Simulation summary

1. FePdCo2 [P2_1/m]: DFT (PBEsol) mean distance between the iron site and the 12 closest atoms 2.539 angstrom